First-principles data

rev-vdW-DF2 predicts that rhombohedral Pb3P2O8 ((11-20) plane strained biaxially by +3%) has an average electron effective mass of 0.55 m₀. DFT (PBEsol) gives Sr3HfTi2O9 in Cmmm an average electron effective mass of 0.62 m₀. DFT (PBE) gives ordered Hf1.5Zr1.5N2O3 in Cm (ε_[010] = +2%, uniaxial) (remark: doubtful) an average electron effective mass of 0.98 m₀. AM05 gives ScAl4BN6 in P3m1 an average electron effective mass of 0.76 m₀. WC predicts that BAl2AsSb2 in Cm (remark: doubtful: the gap is so narrow that the bands may be inverted) has an average electron effective mass of 0.25 m₀. DFT-LDA gives GeZr2TiO8 in Pmm2 an average electron effective mass of 0.57 m₀. r²SCAN+rVV10 gives KBiSn2O6 in Pmm2 an average electron effective mass of 0.31 m₀. DFT (PBEsol) gives LaHfNO2 in Pmma an average electron effective mass of 0.51 m₀.